Within r2SCAN, for the best-conducting or the mean polarisation, Cu2MnS3 [Fdd2] is found to have an energy of the lowest-lying plasmon mode for the most conducting or the mean polarization of 1.72 eV.
Within Meep, on r2SCAN, YOsB₂ [#62] is found to have an extinction ratio of the wire grid at 365 nm of 30.7 dB and a wire grid polarizer transmission (365 nm) of 65 %.
Mg₄Ta₆O₁₉ [#197] was studied in the Bethe-Salpeter equation (on r2SCAN's bands), where its BSE binding energy of the lowest singlet exciton equals 0.667 eV, its singlet–triplet exchange splitting of the lowest exciton equals 30.6 meV, its lowest bright exciton oscillator strength for optimally polarised light equals 2.3 per nm³, its total oscillator strength f_tot of the first bright exciton equals 2.26 per nm³, its energy spacing from the lowest singlet exciton (S1) to the first nondark one equals 104 meV and its energy of the first bright exciton relative to the lowest singlet exciton equals 104 meV.
Mg₂GaSbN₄ [#7] was studied in r2SCAN+rVV10, where its volume per atom equals 12.8 Å³ per atom.
Ba₅Ir₆O₁₈ [#204] was studied in r²SCAN, where its spectrally averaged (400–700 nm) volume-normalised absorption of a small nanosphere in water equals 12.0 μm² per μm³.
Within r²SCAN, Ca₅VO₆ [#12] is found to have a volume per atom of 13.0 Å³ per atom.
Within ensemble Monte Carlo (on r2SCAN's valleys corrected by HSE06), weberite-type Ca₂Sb₂O₇ is found to have a peak electron drift velocity of 2.189 10⁷ cm/s, a field strength at which the electron drift velocity rises to 90% of its maximum of 470 kV/cm, a longitudinal electron mobility (∥ E, Monte Carlo) of 110 cm2/V·s, an average electron energy at 100 kV/cm of 0.049 eV, an average electron velocity over the first 50 nm at 100 kV/cm of 0.76 10⁷ cm/s and an electron vd (100 kV/cm) of 0.80 10⁷ cm/s.
K₂SnAs₂S₆ [#147] was studied in r2SCAN+rVV10, where its ρ equals 3.23 g/cm³, its signed distance to the hull of all other phases (positive above) equals -30 meV/atom and its E_coh per atom equals 3.45 eV atom⁻¹. As measured, K2SnAs2S6 (phase not stated) has a density of 3.18 g/cm³ (calculated from X-ray cell).
A (104)-oriented surface of NdPd₂Sn₂ [#129] was studied in r²SCAN, where its γ_surf equals 1.07 J m-2.
Within an index that was given by hand, Hf₂CSb [#194] (gap: HSE06) (remark: with an index that was given by hand) is found to have a mask-induced best-focus difference between two pitches of 9.2 nm, an absorber thickness for OD = 3 at λ = 193 nm of 55 nm, a contrast for dense lines and spaces on the mask of 93.5 %, a film refractive index at 193 nm of 1.40 and a thin-film extinction coefficient (k) at λ = 193 nm of 2.00.
Within GGA-PBEsol, Zr4NiZn [I422] is found to have a ρel-ph (T = 300 K, lowest-resistivity direction) of 88.96 μΩ cm, a ratio of the largest to the smallest principal resistivity of 1.76, a phonon-limited electrical resistivity at 77 K from the Ziman formula of 24.46 μΩ cm, a relative temperature coefficient of the electron-phonon resistivity, d(ln ρ)/dT, at 300 K of 0.348 % per K, a Drude relaxation time at 300 K of 3.5 fs and a PBEsol plasma energy of 3.34 eV.
ZnFe2O4 [Imma] (temperature: 300, grain: 50, mass of: Zn, mass: 24.0) was studied in Boltzmann equation in r2SCAN+U, with Zn's mass set to 24 (remark: without scattering by spins), where its κph along b (300 K, Peierls–Boltzmann equation, r²SCAN+U, mass substitution on one element) equals 16.48 W/(m·K), its c-axis lattice thermal conductivity at 300 K from the Boltzmann transport equation in r2SCAN+U with the atomic mass of one element modified equals 15.86 W/(m·K) and its mean LTC at 300 K and 50 nm grain size from BTE calculations in r2SCAN with a Hubbard U correction after changing one element's atomic mass equals 6.78 W/(m·K).